crystal & system & method & minimum adsorbate–surface O–Ir distance [Å] & O–O bond length in the adsorbate [Å] \\
\hline
O2 adsorbed on (211)-oriented iridium after prior adsorption of 1.6 C₅H₅ groups per nm² & 1.82 nm² cell & rev-vdW-DF2 & 1.92 & 1.48 \\